HSE06 predicts that interstitial H near the interface of pseudomorphic Si0.5Ge0.5 on Si(001) (8.1 Å into the Si0.5Ge0.5 from interface 1, bonded to 1 Ge + 1 Si at charge +1, bonded to 1 Si at charge -1) (remark: one site in one model; one charge is only metastable; this method missed its lab check) has a vertical level above valence band of Si0.5Ge0.5 (charge 0 to -1) of 0.09 eV, a relaxation energy after the vertical transition (charge 0 to -1) of 0.14 eV and a mass-weighted displacement ΔQ between the charge states (0/-1) of 2.1 amu^½ Å.
HSE06 gives an O vacancy near the interface of SiO2 on Si0.5Ge0.5(001) strained to Si (0.7 Å into the amorphous SiO2 from interface 2, at a site bonded to 2 Si) (remark: one site in one model; one charge is only metastable; includes a wider rearrangement of the stack; the carrier is trapped on other atoms nearby; not converged with the cell's size; this method missed its lab check) a vertical level above valence band of Si0.5Ge0.5 (charge -2 to -1) of 0.77 eV, a relaxation energy after the vertical transition (charge -2 to -1) of 0.17 eV and a mass-weighted displacement ΔQ between the charge states (-1/-2) of 3.2 amu^½ Å.